Calculated properties

[PBEsol] ordered Cd0.25Zn0.75Se [#38]: formation energy = -0.62 eV per atom
[RPBE] dimanganese arsenide [#129]: computed band gap = 0.00 eV